* Ag4AuSn (space group C2), -3.6% uniaxial strain along [001]: LDA average DOS within approximately ±0.2 eV of the Fermi level 0.259 states/eV per atom, tension-positive uniaxial stress -3.599 GPa
* ZnCdO2 (space group No. 115): r2SCAN volume per atom 14.0 A^3/atom